Q: What does r2SCAN give for ZnAgMgSr in #160?
A: The quadrupole coupling size (Zn) is 15.9 MHz and the highest NQR line (Zn) is 4.77 MHz.